Simulation summary

[r2SCAN] nickel monoaluminide [Pm-3m], molybdenum diffusion by exchange with a vacancy, substitutional on the Ni site, paired with a Ni vacancy, chemical potentials limited by the elemental phases or spontaneous vacancy formation, competing compounds neglected (remark: this method missed its lab check; an upper bound; diffusion in real samples may be far faster): activation energy of diffusion with equilibrium vacancies (Ni-rich) = 3.77 eV, activation energy of diffusion with equilibrium vacancies (Al-rich) = 2.71 eV
[optB86b-vdW on r2SCAN geometries] TiN [Fm-3m], Al migration by the vacancy mechanism, on N's site, paired with a vacancy of N, rich limits set by the pure elements or spontaneous vacancies, ignoring other compounds (remark: the same calculation in r2SCAN missed its lab check; diffusion in real samples may be far faster): activation energy of diffusion with equilibrium vacancies (Ti-rich) = 2.02 eV, activation energy of diffusion with equilibrium vacancies (N-rich) = 4.54 eV
[r2SCAN] hafnium nitride [Fm-3m], silicon diffusion by exchange with a vacancy, substitutional on the Hf site, paired with a Hf vacancy, chemical potentials limited by the elemental phases or spontaneous vacancy formation, competing compounds neglected (remark: this method missed its lab check; diffusion in real samples may be far faster): activation energy of diffusion with equilibrium vacancies (Hf-rich) = 4.48 eV, activation energy of diffusion with equilibrium vacancies (N-rich) = 3.59 eV
[PBEsol on r2SCAN geometries] scandium trialuminide [Pm-3m], magnesium diffusion by exchange with a vacancy, substitutional on the Al site, paired with an Al vacancy, chemical potentials limited by the elemental phases or spontaneous vacancy formation, competing compounds neglected (remark: the same calculation in r2SCAN missed its lab check; diffusion in real samples may be far faster): activation energy of diffusion with equilibrium vacancies (Al-rich) = 2.61 eV, activation energy of diffusion with equilibrium vacancies (Sc-rich) = 1.98 eV
[optB86b-vdW on r2SCAN geometries] zirconium [P6_3/mmc], ruthenium diffusion by exchange with a vacancy, on the Zr sublattice, in a pair with one Zr vacancy (remark: the same calculation in r2SCAN missed its lab check on differences between solutes): activation energy of diffusion with equilibrium vacancies = 2.79 eV, activation energy of diffusion at a fixed vacancy concentration = 0.63 eV
[r2SCAN] CoSi2 [Fm-3m], Ag migration by the vacancy mechanism, on Si's site, paired with a vacancy of Si, rich limits set by the pure elements or spontaneous vacancies, ignoring other compounds (remark: this method missed its lab check; a structure wasn't relaxed in its final electronic state; an upper bound; diffusion in real samples may be far faster): activation energy of diffusion with equilibrium vacancies (Co-rich) = 2.55 eV, activation energy of diffusion with equilibrium vacancies (Si-rich) = 3.16 eV
[PBEsol on r2SCAN geometries] molybdenum [Im-3m], silicon diffusion by exchange with a vacancy, on the Mo sublattice, in a pair with one Mo vacancy (remark: the same calculation in r2SCAN missed its lab check on differences between solutes): activation energy of diffusion with equilibrium vacancies = 4.14 eV, activation energy of diffusion at a fixed vacancy concentration = 1.16 eV
[RPBE on r2SCAN geometries] ruthenium aluminide [Pm-3m], tantalum diffusion by exchange with a vacancy, substitutional on the Al site, paired with an Al vacancy, chemical potentials limited by the elemental phases or spontaneous vacancy formation, competing compounds neglected (remark: the same calculation in r2SCAN missed its lab check; the vacancy wasn't relaxed in its final electronic state; diffusion in real samples may be far faster): activation energy of diffusion with equilibrium vacancies (Ru-rich) = 6.07 eV, activation energy of diffusion with equilibrium vacancies (Al-rich) = 7.34 eV